Computed values

At the DFT-PBEsol level, ordered InP0.8As0.2 (Cm) shows a formation energy of -0.20 eV/atom. According to r2SCAN+D3(BJ), InGaNAs (R3m) (remark: doubtful: it includes the strain energy of another functional's geometry) has a formation energy of 0.19 eV/atom. According to MS2, InHgO (Cmme) (remark: doubtful: it includes the strain energy of another functional's geometry) has a formation energy of -0.16 eV/atom. At the PW91 level, CaPbTi2O6 (P4/mmm) (remark: doubtful: it includes the strain energy of another functional's geometry) shows a formation energy of -2.71 eV/atom.